Task: estimate the harmonic transition-state theory on optB88-vdW//rev-vdW-DF2 result for the reaction MoO2(acac)2* → MoO(acac)2* + O* on Mo(321) precovered with 7.8 O per nm² (1.67 nm² cell, acac: acetylacetonate) (remark: the same calculation in rev-vdW-DF2 missed its lab check on clean surfaces' barriers; the barrier may be far too high, as the top wasn't joined to the reactant; no saddle, as the path falls straight to the products; may be too fast, as any rise to the separated fragments isn't counted).
Answer: log10 of the forward rate constant in s⁻¹ (200 °C) 4.7, log10 of the forward rate constant in s⁻¹ (300 °C) 5.8, log10 of the forward rate constant in s⁻¹ (400 °C) 6.5 and log10 of the reaction probability per collision from the gas (300 °C, if the layer doesn't block it) 0.0

Q: What does harmonic transition-state theory on RPBE//rev-vdW-DF2 give for the reaction Ir(CH2CHCHCH2)(Cp)* → Ir(cyclo[CCHCHCHCH])(CH2CHCHCH2)* + H* on Ir(211) precovered with 1.6 (Cp) per nm² (1.82 nm² cell) (remark: the barrier may be too high, as the path starts above the reactants' lowest state; may be too fast, as any rise to the separated fragments isn't counted)?
A: The log10 of the forward rate constant in s⁻¹ (200 °C) is -7.1, the log10 of the forward rate constant in s⁻¹ (300 °C) is -3.8, the log10 of the forward rate constant in s⁻¹ (400 °C) is -1.5 and the log10 of the reaction probability per collision from the gas (300 °C, if the layer doesn't block it) is -9.4.

Q: What does harmonic transition-state theory on rev-vdW-DF2 give for Ru(CH2CHCHCH2)(CO)3* dissociation into Ru(CO)3* and CH2CHCHCH2* on Ru(0001) with 7.5 preadsorbed CO per nm² (1.59 nm² cell) (remark: this method missed its lab check on clean surfaces' barriers; the saddle has no imaginary mode on a rigid slab; may be too fast, as any rise to the separated fragments isn't counted)?
A: The log10 of the forward rate constant in s⁻¹ (200 °C) is -0.6, the log10 of the forward rate constant in s⁻¹ (300 °C) is 1.9, the log10 of the forward rate constant in s⁻¹ (400 °C) is 3.7 and the log10 of the reaction probability per collision from the gas (300 °C, if the layer doesn't block it) is 0.0.

Task: estimate the harmonic transition-state theory on r²SCAN+rVV10//rev-vdW-DF2 result for the reaction SiH3N(CH3)2* → SiH2N(CH3)2* + H* on Si-terminated PtSi(011) (axes b < a < c) precovered with 6.3 Cl per nm² (1.58 nm² cell) (remark: the same calculation in rev-vdW-DF2 missed its lab check on clean surfaces' barriers; may be too fast, as any rise to the separated fragments isn't counted).
Answer: log10 of the forward rate constant in s⁻¹ (200 °C) 0.6, log10 of the forward rate constant in s⁻¹ (300 °C) 2.3, log10 of the forward rate constant in s⁻¹ (400 °C) 3.5 and log10 of the reaction probability per collision from the gas (300 °C, if the layer doesn't block it) -11.3